Calculated properties

- bimolecular gas-phase insertion step SiF$_2$ + RhH(CO)$_4$ → Rh(SiHF$_2$)(CO)$_4$: ωB97X-D3(BJ) Hirshfeld partial charge on Rh in the reaction product 0.14 e, Hirshfeld partial charge on Si in the reaction product 0.32 e